Calculated properties

With r2SCAN+rVV10, we obtain for NbO(110) deposited on Ca3BiN(110) (remark: this method failed a lab check: work of separation) a work of separation of 1.82 J/m^2.
Calculations on K2O(110) deposited on SnO2(110) with r2SCAN+rVV10 yield a work of separation of 1.65 J/m^2, a shortest distance across the interface of 1.94 angstrom and an interface dipole barrier of -3.42 eV.